DFT results

According to r²SCAN, TiWAl6 (space group P4/mmm) has a density of states within about 0.4 eV of the Fermi level of 0.278 states/eV per atom.
At the PBEsol level, Ga substituting for Al in TiTaAlC (space group P-3m1) (1 in 8) shows a density of states within about 0.4 eV of the Fermi level of 0.324 states/eV per atom.